Calculated properties

r²SCAN+rVV10 gives CuTaB (Cmcm) (under 8 GPa) a computed band-gap energy of 0.00 eV.
RS-DDH predicts that Ba5As2OSe (P4/mmm) (in the Ba5Sb2OSe lattice) has a computed band-gap energy of 1.29 eV.
HSE06 predicts that Mg2Y3Sn (P-3m1) (+1.2% biaxial strain in the (0001) plane) has a computed band-gap energy of 0.00 eV.
HSE06+D3(BJ) predicts that C3S8 (P-1) (at 6 GPa) has a computed band-gap energy of 1.56 eV.
HSE06 gives Al4CdAs2P2S (Pm) (under biaxial strain of -1.5% in the (001) plane) a computed band-gap energy of 2.04 eV.
HSE06 gives Au2AgCsSe2 (C2/c) a computed band-gap energy of 2.72 eV.
HSE06 predicts that Al5NPAs3 (Imm2) (in the Ga5NPAs3 lattice) has a computed band-gap energy of 1.63 eV.
HISS+SOC predicts that C4H5IN2O (P-1) (under biaxial strain of -3% in the (010) plane) has a computed band-gap energy of 5.17 eV.
HSE06 predicts that Be2Hf (P6/mmm) (+2.25% uniaxial strain along [11-20], other dimensions held) has a computed band-gap energy of 0.00 eV.
PBEsol+DMFT gives Cu3CoPt4O8 (R-3m) a computed band-gap energy of 0.00 eV.
v2-sregTM gives FeTlSe2 (C2/m) (-3% uniaxial deformation along [010]) (remark: not the ground state; doubtful) a computed band-gap energy of 0.00 eV. In the lab, unstrained FeTlSe2 (C2/m) shows a band gap of 0.68 eV (electrical conductivity vs temperature).
HSE06 gives U3Si2C2 (I4/mmm) (remark: doubtful: it relaxed to a cell whose proportions differ from the given one's by over 8%) a computed band-gap energy of 0.00 eV.
HSE06 gives GaZn2AgTe4 (I-42m) a computed band-gap energy of 1.64 eV.
r2SCAN predicts that BeHg3S2Se2 (Cmm2) has a computed band-gap energy of 0.44 eV.
EV93 gives WCl3Br (C2/m) (at 1.5 GPa) a computed band-gap energy of 0.20 eV.
DD-RSH-CAM gives IrSbP (P21/c) (under biaxial strain of +0.8% in the (001) plane) a computed band-gap energy of 1.29 eV.